First-principles data

Zr5Te4 (I4/m), r2SCAN structure by LAK → G/A (ballistic) across (001) 0.291 ×10¹⁵ S/m², G/A (ballistic) across (100) 0.303 ×10¹⁵ S/m², G/A (ballistic) across (110) 0.300 ×10¹⁵ S/m², G/A (ballistic) across (101) 0.290 ×10¹⁵ S/m², G/A (ballistic) across (111) 0.290 ×10¹⁵ S/m²
tetragonal BaNi2Ge2 (I4/mmm), r2SCAN structure by r²SCAN with spin–orbit coupling → G/A (ballistic) across (001) 0.252 ×10¹⁵ S/m², G/A (ballistic) across (100) 0.639 ×10¹⁵ S/m², G/A (ballistic) across (110) 0.591 ×10¹⁵ S/m², G/A (ballistic) across (101) 0.635 ×10¹⁵ S/m², G/A (ballistic) across (111) 0.593 ×10¹⁵ S/m²
tetragonal LaOs2Si2 (I4/mmm) by RPBE (remark: not checked against measurements) → G/A (ballistic) across (001) 0.629 ×10¹⁵ S/m², G/A (ballistic) across (100) 0.408 ×10¹⁵ S/m², G/A (ballistic) across (110) 0.413 ×10¹⁵ S/m², G/A (ballistic) across (101) 0.456 ×10¹⁵ S/m², G/A (ballistic) across (111) 0.420 ×10¹⁵ S/m², average Sharvin conductance per unit area over all plane orientations 0.494 ×10¹⁵ S/m²
tetragonal LuNi2Si2 (I4/mmm), r2SCAN structure by DFT-PBEsol → G/A (ballistic) across (001) 0.884 ×10¹⁵ S/m², G/A (ballistic) across (100) 0.705 ×10¹⁵ S/m², G/A (ballistic) across (110) 0.671 ×10¹⁵ S/m², G/A (ballistic) across (101) 0.749 ×10¹⁵ S/m², G/A (ballistic) across (111) 0.701 ×10¹⁵ S/m²
half-Heusler MgAuSn by RPBE (remark: not checked against measurements) → G/A (ballistic) across (001) 0.575 ×10¹⁵ S/m², G/A (ballistic) across (110) 0.574 ×10¹⁵ S/m², G/A (ballistic) across (111) 0.594 ×10¹⁵ S/m², average Sharvin conductance per unit area over all plane orientations 0.581 ×10¹⁵ S/m²
ScNiC2 (P4/nmm), r2SCAN structure by LAK → G/A (ballistic) across (001) 0.536 ×10¹⁵ S/m², G/A (ballistic) across (100) 0.526 ×10¹⁵ S/m², G/A (ballistic) across (110) 0.557 ×10¹⁵ S/m², G/A (ballistic) across (101) 0.539 ×10¹⁵ S/m², G/A (ballistic) across (111) 0.556 ×10¹⁵ S/m²
orthorhombic Li2La2Si3 (Cmcm), r2SCAN structure, axes a < c < b by DFT-HSE06 → G/A (ballistic) across (111) 0.101 ×10¹⁵ S/m²
cubic perovskite BaNbO3 (Pm-3m), r2SCAN structure by DFT-HSE06 → G/A (ballistic) across (001) 0.437 ×10¹⁵ S/m², G/A (ballistic) across (110) 0.500 ×10¹⁵ S/m², G/A (ballistic) across (111) 0.513 ×10¹⁵ S/m²
orthorhombic LiSr2Ge3 (Pnnm), r2SCAN structure, axes c < a < b by DFT-PBEsol → G/A (ballistic) across (111) 0.240 ×10¹⁵ S/m²
rhombohedral LaNi2Si (R-3m), r2SCAN structure by LAK → G/A (ballistic) across (0001) 0.366 ×10¹⁵ S/m², G/A (ballistic) across (10-10) 0.733 ×10¹⁵ S/m², G/A (ballistic) across (11-20) 0.718 ×10¹⁵ S/m², G/A (ballistic) across (10-11) 0.732 ×10¹⁵ S/m²
MoPt (Pmma), r2SCAN structure, axes b < a < c by r²SCAN with spin–orbit coupling → G/A (ballistic) across (111) 0.822 ×10¹⁵ S/m²
L11 PtCu (R-3m) by LAK (remark: not checked against measurements) → G/A (ballistic) across (0001) 0.496 ×10¹⁵ S/m², G/A (ballistic) across (10-10) 1.00 ×10¹⁵ S/m², G/A (ballistic) across (11-20) 1.04 ×10¹⁵ S/m², G/A (ballistic) across (10-11) 1.01 ×10¹⁵ S/m², average Sharvin conductance per unit area over all plane orientations 0.905 ×10¹⁵ S/m²